crystal	space group	theory	remark	result
BeAg2GeO4	I-4	SevenNet-0 (machine-learned potential)	-	shear modulus (Hill average) 27.38 GPa; Young's modulus (Hill average) 75.87 GPa; elastic constant C11 161.4 GPa; elastic constant C12 96.63 GPa; elastic constant C13 93.41 GPa; elastic constant C33 120.6 GPa
Cd2Pb4Se3S3	P1	WC	doubtful: it includes the strain energy of another functional's geometry	formation energy -0.58 eV/atom
Zr-Fe-Co compound ZrFeCo4	F-43m	LAK	-	density of states within about 0.2 eV of the Fermi level 0.757 states/eV per atom; spin polarisation near the Fermi level -39.20 %; largest spin moment on one atom 3.186 μB
L12 Mn3Ge	Pm-3m	PET-OMat-S (machine-learned potential)	-	shear modulus (Hill average) 69.45 GPa; Young's modulus (Hill average) 182.7 GPa; elastic constant C11 205.2 GPa; elastic constant C12 144.2 GPa; elastic constant C44 119.3 GPa; Poisson's ratio (Hill average) 0.315